r2SCAN+rVV10//rev-vdW-DF2 gives the elementary step H2O* → OH* + H* on C2H5-covered Ru(10-15) with 5.9 preadsorbed C2H5 per nm² (slab cell with a surface area of 1.35 nm²) (remark: the same calculation in rev-vdW-DF2 missed its lab check on clean surfaces' barriers; the layer has a lower arrangement that the search missed; the search may have missed a lower arrangement of the layer; it binds differently on the clean surface) an energy of the transition state less that on the clean surface, both relative to the gas of 0.59 eV.